Formula; Symmetry; Case; Functional; Remark; Result
Ta; Im-3m; Si migration by the interstitial mechanism; optB86b-vdW on r2SCAN geometries; not checked against measurements; solution energy at the highest saddle point, relative to bulk Si 2.99 eV
molybdenum disilicide; No. 139; migration of the Ag interstitial; optB86b-vdW on r2SCAN geometries; "not checked against measurements; may not be converged with the cell's size"; solution energy at the highest saddle point, relative to bulk Ag 8.67 eV